Calculated properties

Within r2SCAN meta-GGA, the threading edge (a-type) dislocation in InN (P63mc) (Burgers vector 1/3⟨11-20⟩, line along [0001], glide plane (1-100), core structure: 5/7 ring, dipole array with cores 19 Å apart) (remark: not checked against measurements) is found to have a prelogarithmic elastic factor of 0.529 eV/Å and an excess volume per unit length of 0.6 Å³/Å.